1. Ti2MoPd [Fm-3m], neutral Pd-on-Ti antisite, 32-atom cell: mBEEF density of electronic states g(E) within roughly 0.4 eV on either side of the Fermi level 0.639 states/eV per atom
2. Mg3Y3PdCuAl [P3], neutral Al-on-Y antisite, 27-atom cell: r2SCAN meta-GGA density of electronic states g(E) within roughly 0.4 eV on either side of the Fermi level 0.623 states/eV per atom